| compound | space group | method | mean atomic volume [Å³/atom] |
|---|---|---|---|
| NaZrIr₅Si₂ | P4/mmm | r²SCAN | 16.0 |